Calculated properties

## Sr2Pt3Zn4Sn (P-4m2)
r2SCAN results
stiffness matrix element C11: 120 GPa
stiffness matrix element C12: 58.7 GPa
stiffness matrix element C13: 79.2 GPa
stiffness matrix element C33: 137 GPa
stiffness matrix element C44: 31.7 GPa
stiffness matrix element C66: 26.1 GPa

## ytterbium trialuminide (YbAl3) (#221)
r2SCAN results
average Yb Bader charge: 1.06 e
average Al Bader charge: -0.35 e

## K3InSi2O7 (#194)
r2SCAN results
electric field gradient (EFG) Vzz at indium nuclei: -0.53 ×10²¹ V/m²
EFG asymmetry parameter η at the In site: 0.00
In quadrupolar coupling magnitude: 9.88 MHz
position of the highest-frequency peak in the indium NQR spectrum: 1.65 MHz
electric field gradient (EFG) Vzz at silicon nuclei: 2.33 ×10²¹ V/m²
EFG asymmetry parameter η at the Si site: 0.00

## AgGaP2S6 (#5)
r²SCAN+rVV10 results
stiffness matrix element C44: 6.8 GPa
stiffness matrix element C55: 7.6 GPa
stiffness matrix element C66: 36.0 GPa
stiffness matrix element C15: 1.0 GPa
stiffness matrix element C25: -1.4 GPa
stiffness matrix element C35: -0.3 GPa

## CoIrO4 (#65)
r²SCAN+U results
Pugh's ratio B/G: 2.13
vl: 5.90 km/s
shear sound velocity: 3.17 km/s
Debye-averaged speed of sound: 3.54 km/s
θ_Debye: 482 K
minimum lattice contribution to the thermal conductivity: 1.4 W/mK

## KCr3S5 (C2/m)
r2SCAN results
me* (DOS): 2.7 m0
300 K effective density of conduction-band states NC: 1.1e+20 cm⁻³
spacing of the two lowest conduction bands in the spin channel of the CBM: 0.04 eV
hole effective mass mp*: 5.4 m0
m*_DOS,h: 5.7 m0
VB effective density of states at 300 K: 3.4e+20 cm⁻³

## LiCa2Zn2P3 (#194)
r2SCAN results
average Li Bader charge: 0.84 e
average Ca Bader charge: 1.43 e
average Zn Bader charge: 0.64 e
average P Bader charge: -1.66 e

## Ga2ZrF6 (#12)
r²SCAN+rVV10 results
cell volume per atom: 17.1 Å³ per atom

## La2Pd4GeAs3 (#115)
r2SCAN results
electric field gradient (EFG) Vzz at lanthanum nuclei: -2.14 ×10²¹ V/m²
EFG asymmetry parameter η at the La site: 0.20
La quadrupolar coupling magnitude: 10.7 MHz
position of the highest-frequency peak in the lanthanum NQR spectrum: 2.28 MHz
electric field gradient (EFG) Vzz at germanium nuclei: -11.1 ×10²¹ V/m²
EFG asymmetry parameter η at the Ge site: 0.00

## LaPtCuSi2 (#119)
r2SCAN results
K0: 130 GPa

## Ag2MnTe3 (#15)
r²SCAN+rVV10 results
formation energy from the elements: -0.18 eV/atom

## Li2CdMoF8 (#12)
r²SCAN+U results
μ_0M_s: 0.16 T

## NaMg2IO6 (#58)
r2SCAN results
conduction-band effective mass along a: 0.50 m0
electron effective mass along the c axis: 0.52 m0
effective electron mass in the b direction: 0.68 m0

## ordered MgTe0.5S0.5 (#160)
r²SCAN+rVV10 results
rate of change of the band gap with pressure: 34.1 meV/GPa
theoretical derivative of the band gap with respect to ln V: -1.59 eV
theoretical derivative of the smallest direct gap with respect to ln V: -1.59 eV
inverse volume compressibility: 46.5 GPa

## La2Ni9In (#65)
r2SCAN results
shortest Ni–Ni bond length: 2.41 Å
nearest-neighbour Ni–In distance: 2.55 Å
nearest-neighbour La–Ni distance: 2.82 Å

## C10H18MnN4O10 (#12)
r²SCAN+U+rVV10 shifted to the HSE06 gap results
static index of refraction (electronic only): 1.68
ε∞: 2.82
refractive index at 589 nm: 1.71
double refraction at long wavelengths: 0.300
optical anisotropy Δn (589 nm): 0.328
direct-transition absorption onset at α = 1 × 10⁴ cm⁻¹: 4.90 eV